DFT results

trigonal PbB₂O₃F₂ (P31m) / r²SCAN / stiffness matrix element C11: 239 GPa / stiffness matrix element C12: 57.4 GPa / stiffness matrix element C13: 21.1 GPa / stiffness matrix element C33: 86.1 GPa / stiffness matrix element C44: 38.5 GPa / stiffness matrix element C15: 7.3 GPa
chalcopyrite CuAlSe2 (I-42d) / r²SCAN / refractive index for light polarized perpendicular to the c axis: 2.643 / index of refraction for c-polarized light: 2.630 [observed: refractive index = 2.7794 (at 500 nm, in the basal plane), refractive index = 2.6489 (at 600 nm, along c)]
NaGaSiO4 (P63) / r²SCAN (remark: signs depend on the cell's orientation) / piezoelectric strain tensor component d14: -1.7 pC/N / piezoelectric strain tensor component d15: -6.3 pC/N / piezoelectric strain tensor component d31: -1.1 pC/N / piezoelectric strain tensor component d33: 0.6 pC/N
rhombohedral SrBi₂SnO₆ (R3) / HSE06 / electronic part of the relative permittivity (εel): 4.80 / index of refraction (n): 2.19 / optical anisotropy Δn: 0.063 / below-bandgap Fresnel reflectance: 0.139 / electronic polarizability volume: 20.9 Å³ per formula unit